{"formula": "copper (Cu)", "sg": "Fm3̄m, #225", "case": "Al_Cu + C_i defect complex, 3.20 Å pair in a 108-site cell, 3 host atoms common to both first shells, C–Cu coordination number 6", "xc": "r2SCAN", "remark": "not checked against measurements", "binding energy (positive if they attract) [eV]": -0.047}
{"formula": "single Ti atom on freestanding monolayer 1H-MoTe₂ with an O_Te substitutional defect in the upper face", "xc": "HSE06+rVV10 on r²SCAN+rVV10 geometries", "remark": "the same calculation in r2SCAN+rVV10 missed its lab check", "binding energy (at its deepest site, against the free atom, positive if bound) [eV]": 5.49, "energy relative to the free atom (at the transition state for passing through) [eV]": -1.33, "energy relative to an adatom on the pristine sheet (at its deepest site) [eV]": -3.66, "energy relative to an adatom on the pristine sheet (at the transition state for passing through) [eV]": 0.50}
{"formula": "iridium (Ir)", "sg": "Fm3̄m, #225", "case": "Al_Ir + H_i defect complex, 2.14 Å pair in a 108-site cell, 4 host atoms common to both first shells, H–Ir coordination number 5", "xc": "r2SCAN", "remark": "not checked against measurements", "binding energy (positive if they attract) [eV]": 0.025}
{"formula": "one cobalt atom on free-standing graphene with a six-atom hole (one ring) whose 6 rim atoms each carry one hydrogen atom", "xc": "r²SCAN+rVV10", "remark": "this method missed its lab check", "binding energy (at its deepest site, against the free atom, positive if bound) [eV]": 1.29, "energy relative to the free atom (at the transition state for passing through) [eV]": -0.29, "energy relative to bulk Co (at its deepest site) [eV]": 3.60, "energy relative to bulk Co (at the transition state for passing through) [eV]": 4.61, "energy relative to an adatom on the pristine sheet (at its deepest site) [eV]": -0.47, "energy relative to an adatom on the pristine sheet (at the transition state for passing through) [eV]": 0.54}
{"formula": "one Pd atom on defect-free freestanding single-layer 1H-TaS₂", "xc": "rev-vdW-DF2", "remark": "the same calculation in r2SCAN+rVV10 missed its lab check", "binding energy (at its deepest site, against the free atom, positive if bound) [eV]": 3.13, "energy relative to the free atom (at the transition state for passing through) [eV]": 0.07, "energy relative to bulk Pd (at its deepest site) [eV]": 0.89, "energy relative to bulk Pd (at the transition state for passing through) [eV]": 4.09}
{"formula": "one Na atom on free-standing pristine graphene sheet under 6% biaxial tension", "xc": "r²SCAN+rVV10", "remark": "this method missed its lab check", "binding energy (at its deepest site, against the free atom, positive if bound) [eV]": 1.50, "energy relative to the free atom (at the transition state for passing through) [eV]": 9.36, "energy relative to bulk Na (at its deepest site) [eV]": -0.36, "energy relative to bulk Na (at the transition state for passing through) [eV]": 10.50}
{"formula": "one Mg atom on free-standing monolayer h-BN with a single B vacancy", "xc": "HSE06+rVV10 on r²SCAN+rVV10 geometries", "remark": "the same calculation in r2SCAN+rVV10 missed its lab check", "binding energy (at its deepest site, against the free atom, positive if bound) [eV]": 6.00, "energy relative to the free atom (at the transition state for passing through) [eV]": -4.65, "energy relative to an adatom on the pristine sheet (at its deepest site) [eV]": -5.84, "energy relative to an adatom on the pristine sheet (at the transition state for passing through) [eV]": -4.49}
{"formula": "one Na atom on defect-free freestanding single-layer 1H-NbS₂", "xc": "RPBE on rev-vdW-DF2 geometries", "remark": "the same calculation in r2SCAN+rVV10 missed its lab check", "binding energy (at its deepest site, against the free atom, positive if bound) [eV]": 2.86, "energy relative to the free atom (at the transition state for passing through) [eV]": 2.70}